Simulation summary

Compound & Space group & Case & Theory & Remark & Result \\
\hline
amorphous form of In$_2$O$_3$ & - & O atom (bonded to 4 In; 3.65 Å from the defect) at an O vacancy (charge +2; the missing O was bonded to 3 In; nearest metals In at 2.1 Å, In at 2.1 Å, In at 2.3 Å, In at 3.5 Å and In at 3.6 Å) & r²SCAN & not checked against measurements; a learned potential made the glass; includes a lasting rearrangement of the glass; without the cell's charged background, about 0.2 eV higher per unit of positive charge; with the core hole its sign may differ & initial-state chemical shift of the O 1s binding energy from its mean in the defect-free film 0.13 eV; O 1s BE shift (initial state only, same atom, defective minus pristine) -0.43 eV \\
HF-mediated Ge–O bond breaking with H$_3$O⁺ participation in the oxidized-SiGe model compound Ge(OH)$_3$-OSiH$_3$ in water & - & 1 M pre-complexed etchant, +3 explicit H2O, associative route & r²SCAN-D4/SMD//B3LYP-D4 & this method missed its lab check; the change with temperature is unreliable & log10 of the Eyring rate constant per bond (s⁻¹) at 80 °C and 1 M preassociated etchant 6.1 \\
surface reaction CHCHCHC_ads → CHCHC_ads + CH_ads on Ru(0001) with an O precoverage of 11.8 × 10¹⁴ atoms/cm² & - & periodic surface cell of 1.02 square nanometres & harmonic transition-state theory on optB88-vdW//rev-vdW-DF2 & the same calculation in rev-vdW-DF2 missed its lab check on clean surfaces' barriers; the layer rearranges into a higher form than its reference, and a lower one may exist & log10 of the reverse rate coefficient in s⁻¹ per surface site at 300 °C, for unit coverages of the reacting species 5.6 \\
splitting of CH$_2$CN(CH$_2$)CH$_2$* into CH$_2$CNCH$_2$* and CH$_2$* on the NiSi$_2$(111) surface with silicon as the outermost layer & - & - & r²SCAN+rVV10//rev-vdW-DF2 & the same calculation in rev-vdW-DF2 missed its lab check & activation barrier relative to the adsorbed reactant 1.63 eV \\
4H-SiC & P63mc & Ba on Si's site, 4H polytype, quasi-cubic (k) Si site, charge -2, no free-carrier scattering, 1e20 defects/cm³, averaged over directions & r²SCAN + T-matrix and Boltzmann transport & this method missed its lab check on dopants that give free carriers; the defect's scattering is probably a little low & lattice thermal conductivity κ$_L$ at 300 K including only the force-constant perturbation of the defect 180 W/(m K) \\
gaseous Ga(SH) & - & name: (sulfanyl)gallium & ωB97M-V//ωB97X-D3(BJ) & - & spin multiplicity of the lowest electronic state 1 \\
the aqueous cleavage of the Si-H bond of SiH(SiH3)2-H (a cluster model of silicon) by HCl & - & 3 further explicit waters, etchant at 1 mol/L, its parts already together, direct path with no adduct & ωB97M-V/SMD//B3LYP-D4 & this method missed its lab check & ΔE$_{elec}$ of the reactant complex vs. separated reactants -19.7 kJ mol⁻¹; electronic energy of the transition state relative to the separated reactants (Si-Cl forms, Si-H breaks and 2 H transfers) 63.7 kJ/mol; electronic energy change from the isolated reactants to the product complex -42.3 kJ mol⁻¹ \\
an isolated pair of neutral Mg and Pt atoms & - & lowest electronic state found, spin-unrestricted & scalar-relativistic r²SCAN & - & ⟨S²⟩ at 1.2 Å 0.81; ⟨S²⟩ at 1.3 Å 0.56; ⟨S²⟩ at 1.4 Å 0.25; ⟨S²⟩ at 1.5 Å 0.00; ⟨S²⟩ at 1.6 Å 0.00; ⟨S²⟩ at 1.8 Å 0.00 \\